Calculated properties

Formula	Case	Theory	Remark	Si–H interatomic distance, q = 0 [Å]	Harmonic ν(Si-H) at charge state 0 [1/cm]	Anharmonic Si–H stretch-mode frequency at charge state 0 [1/cm]	Harmonic Si–D stretching frequency, charge state 0 [1/cm]	Anharmonic Si-D stretch wavenumber at charge state 0 [1/cm]
O vacancy with added 2 H near the interface of SiO2 on Si(001) (model 2)	within non-crystalline SiO₂, 1.4 Å from interface no. 1	r2SCAN meta-GGA	one site in one model; this method missed its lab check	1.460	2353	2294	1693	1662
regular Si-Si bond with added 2 H near the interface of SiO₂ on Si₀.₇₅Ge₀.₂₅(001) strained to Si	1.5 Å from interface 1 on the Si₀.₇₅Ge₀.₂₅ side	r2SCAN meta-GGA	one site in one model; its depth differs with its charge; this method missed its lab check	1.475	2258	2194	1625	1591